Computed values

## HI on Co/Si-terminated CoSi(100) with 6.0 preadsorbed I atoms/nm², 1.17 nm² cell
optB88-vdW//rev-vdW-DF2 results
remark: the same calculation in rev-vdW-DF2 missed its lab check on clean surfaces; it binds differently on the clean surface
change in adsorption energy relative to the clean surface (positive = weaker binding): 0.41 eV

## adsorbed HCO on Ru(0001) (cyclopentadienyl precoverage 1.3 nm⁻²), 1.59 nm² cell
RPBE//rev-vdW-DF2 results
remark: the same calculation in rev-vdW-DF2 missed its lab check on clean surfaces; an adsorbed state may be short-lived; the clean surface's cell may differ in width
change in adsorption energy relative to the clean surface (positive = weaker binding): -0.04 eV

## CH3OH adsorbed on Mo(110) precovered with 2.9 (CH3)3CN per nm², 1.75 nm² cell
r²SCAN+rVV10//rev-vdW-DF2 results
remark: the same calculation in rev-vdW-DF2 missed its lab check on clean surfaces; the clean surface's cell may differ in width
change in adsorption energy relative to the clean surface (positive = weaker binding): 0.39 eV

## AlH(CH3)2 adsorbed on the I-precovered Al-terminated θ-CuAl2(001) surface (6.8 I atoms/nm²), 1.46 nm² cell
optB88-vdW//rev-vdW-DF2 results
remark: the same calculation in rev-vdW-DF2 missed its lab check on clean surfaces; the surface itself rearranges; an adsorbed state may be short-lived; it binds differently on the clean surface
change in adsorption energy relative to the clean surface (positive = weaker binding): 0.37 eV

## adsorbed CH2OH on Ir(111) bearing 1.9 preadsorbed 1,1,1,5,5,5-hexafluoroacetylacetonate (hfac) groups per nm², 1.61 nm² cell, hfac: hexafluoroacetylacetonate
r²SCAN+rVV10//rev-vdW-DF2 results
remark: the same calculation in rev-vdW-DF2 missed its lab check on clean surfaces; the clean surface's cell may differ in width
change in adsorption energy relative to the clean surface (positive = weaker binding): -0.05 eV

## Si2Cl6 adsorbate on Si-terminated Mo3Si(110) bearing 14.8 O atoms nm⁻², 1.35 nm² cell
optB88-vdW//rev-vdW-DF2 results
remark: the same calculation in rev-vdW-DF2 missed its lab check on clean surfaces; the surface itself rearranges; the layer rearranges into a lower form than its reference; the layer has a lower arrangement that the search missed; it binds differently on the clean surface
change in adsorption energy relative to the clean surface (positive = weaker binding): 0.19 eV

## NH3 adsorbed on Rh(211) precovered with 1.7 hfac per nm², 1.78 nm² cell, hfac: hexafluoroacetylacetonate
r²SCAN+rVV10//rev-vdW-DF2 results
remark: the same calculation in rev-vdW-DF2 missed its lab check on clean surfaces; the layer has a lower arrangement that the search missed; the search may have missed a lower arrangement of the layer; the slab's lower magnetic state isn't used; the clean surface's cell may differ in width
change in adsorption energy relative to the clean surface (positive = weaker binding): -0.45 eV